{"formula": "Ga2SbAs", "sg": "Pna21", "xc": "r2SCAN+rVV10", "net magnetic moment μ [μB/atom]": 0.0}
{"formula": "Fe2HfO5", "sg": "Cmcm", "xc": "DFT (r2SCAN)", "formation enthalpy [eV/atom]": -2.4}
{"formula": "Ac₄Fe₄NiGe₇", "sg": "Cm", "xc": "DFT (r2SCAN)", "density ρ [g/cm3]": 8.25, "energy above the convex hull of competing phases [meV per atom]": 71, "cohesive energy E_c [eV/atom]": 4.54, "density of states at the Fermi level [per eV per atom]": 0.43}
{"formula": "HfO(C₂O₄)", "sg": "Pnma", "xc": "r2SCAN+rVV10", "average volume per atom [A^3/atom]": 10}